DFT results

Within r2SCAN, hexagonal LaMg6In4 in P-6m2 is found to have a bulk modulus B_0 of 47 GPa.

monoclinic K2Ga2As2O in C2/m was studied in r2SCAN shifted to the HSE06 gap, where its long-wavelength refractive index equals 2.57, its ε_∞ equals 6.60, its 589 nm refractive index equals 2.97, its Δn(λ → ∞) equals 0.526, its refractive-index anisotropy at 589 nm equals 0.885 and its direct optical absorption onset E_onset at 1 μm⁻¹ equals 2.11 eV.

Within r2SCAN, orthorhombic ScRuIrIn in Pmmm is found to have an E_form of -0.56 eV atom⁻¹.

Within r2SCAN, Sc4Zn2InGa in R-3m is found to have a Sc 3d projected DOS at the Fermi level (states/eV per Sc atom) of 1.17, a Zn 3d projected DOS at the Fermi level (states/eV per Zn atom) of 0.017, an In 5s projected DOS at the Fermi level (states/eV per In atom) of 0.014, an In 5p projected DOS at the Fermi level (states/eV per In atom) of 0.073, a Ga 4s projected DOS at the Fermi level (states/eV per Ga atom) of 0.015 and a Ga 4p projected DOS at the Fermi level (states/eV per Ga atom) of 0.063.

triclinic C9H10BF4NO2 in P-1 was studied in r2SCAN+rVV10, where its m_e* (DOS) equals 7.3 m₀, its effective density of states for electrons at T = 300 K equals 4.9e+20 per cm³, its energy difference between the first and second conduction bands equals 0.07 eV, its hole eff. mass equals 5.4 m₀, its m*_DOS,h equals 6.2 m₀ and its N_v at 300 K equals 3.9e+20 per cm³.

orthorhombic Y4CoPd3 in Pmm2 was studied in r2SCAN, where its average net Bader charge per Y atom equals 1.58 e, its average net Bader charge per Co atom equals -1.43 e and its average net Bader charge per Pd atom equals -1.64 e.

Within r2SCAN+rVV10, tetragonal Rb3Pd2Br7 in I4/mmm is found to have an energy above hull (E_hull) of 0.0 meV/atom, a cohesive energy (E_coh) of 3.04 eV atom⁻¹ and a mass density of 4.67 g/cc.

tetragonal copper monotelluride in P4/nmm was studied in r2SCAN+rVV10, where its product of resistivity and electron mean free path along the least favourable axis equals 21.3 ×10⁻¹⁶ Ω m².